Computed values

A slab cut parallel to the (010) plane of BaMgF$_4$ (film thickness ~7 Å) was studied in DFT (LDA), where its CBM depth below vacuum equals 1.99 eV. Within PET-OMat-S (machine-learned potential), La2Cu3Ga6 (P-62m) is found to have an arithmetic mean of the Voigt and Reuss shear moduli of 32.94 GPa, a Hill Young's modulus E$_H$ of 85.72 GPa, a single-crystal elastic constant C11 of 124.3 GPa, a single-crystal elastic constant C12 of 51.14 GPa, a single-crystal elastic constant C13 of 50.62 GPa and a single-crystal elastic constant C33 of 97.56 GPa. Within r2SCAN+rVV10, Cr$_2$PdTe$_6$ (P$\bar{3}$1m, No. 162) is found to have a calculated energy gap of 0.00 eV. Within DFT-PBEsol, CsK2Au3C6 (C2/m) (remark: doubtful: it relaxed to a cell whose proportions differ from the given one's by over 8%) is found to have a CBM effective mass of 0.38 m_0.